## Cs3KLi2Sb2 (Pm)
PBEsol+D3 results
remark: doubtful: it includes the strain energy of another functional's geometry
K<sub>2</sub>LiSb–Cs<sub>2</sub>LiSb mixing energy (Cmcm endmembers as reference): 7.337 meV/atom

## CsKLiSb (cesium potassium lithium antimonide) (P2<sub>1</sub>/m, monoclinic)
r²SCANh results
remark: doubtful: it includes the strain energy of another functional's geometry
K<sub>2</sub>LiSb–Cs<sub>2</sub>LiSb mixing energy (Cmcm endmembers as reference): -2.968 meV/atom